Simulation summary

According to PBEsol, InKSe2 [#115] has a ΔE_f of -0.8 eV atom⁻¹.